DFT results

| Compound | Space group | Method | Result |
|---|---|---|---|
| Nb$_3$MnFe$_2$ intermetallic | No. 123 | rSCAN | magnetic moment 0.38 μB/atom |
| pyrochlore Ru$_2$Lu$_2$O$_7$ | - | DFT (LDA) | density of states N(E) averaged over approximately E$_F$ ± 0.4 eV 0.749 states/eV per atom; spin polarization around the Fermi energy -10.87 %; maximum local spin moment 0.359 μ_B |